Computed values

- HgZn3S2Se2 [Amm2]: PBEsol longest Se bond length in the first coordination shell 2.590 Å